DFT results

GGA-PBEsol predicts that Mg_{i} in cubic indium(III) oxide (in the q = +2 charge state) has a distance from Mg to In (the 2nd to 4th nearest In) of 2.67 Å and a stretching force constant between Mg and In (the 2nd to 4th nearest In) of 5.4 eV/Å².